First-principles data

AlBP2 in P-4m2
functional: DFT-PBE
remark: doubtful: it includes the strain energy of another functional's geometry
formation energy referenced to the F-43m phases of BP and AlP: 262.8 meV/atom